PET-OMat-S (machine-learned potential) run on Ga2Al3 (space group R-3m), (10-11) surface, 7.5 Å film finished: surface energy γ = 0.61 J/m2
PET-MAD-S 1.6 (machine-learned potential) run on BZrN₂Cl(100) surface (space group I4̄m2), 5.9 Å slab finished: surface energy γ = 0.75 J/m2
PBEsol run on KH₂N(100) surface (space group P2₁2₁2), 9.2 Å slab finished: surface energy γ = 0.19 J/m2
r2SCAN run on In₂AlPAs₂(101̄0) surface (space group P3̄m1), 6.7 Å slab finished: surface energy γ = 0.43 J/m2
SevenNet-0 (machine-learned potential) run on KMnVF₆(112̄0) surface (space group P312), 5.5 Å slab finished: surface energy γ = 0.41 J/m2
HSE06 run on MgZnS₂(010) surface (space group Pnma), 5.5 Å slab finished: surface energy γ = 0.73 J/m2
optB88-vdW run on Y₂Pt₆Al(001) surface (space group C2/m), 12.0 Å slab (remark: doubtful: it includes the strain energy of another functional's geometry) finished: surface energy γ = 1.08 J/m2
BEEF-vdW run on SrPtCuAl5 (space group Imm2), (010) surface, 7.3 Å film (remark: doubtful: it includes the strain energy of another functional's geometry) finished: surface energy γ = 1.22 J/m2